Simulation summary

[r²SCAN] TaNbN2 in C2/m: shortest Nb nearest-neighbour distance = 2.190 angstrom, distance from niobium to the furthest atom in its first coordination sphere = 2.373 angstrom